Simulation summary

Cd6OS5 in P-4m2 by HSE06 => calculated E_g 1.85 eV